Calculated properties

Compound & Space group & Theory & N(E) within ~0.2 eV of E$_{F}$ [states/eV per atom] & ⟨v$_{F}$⟩ [10⁵ m/s] \\
\hline
MgSiSb2 & R3m & PBE+D3(BJ) & 0.331 & 3.727 \\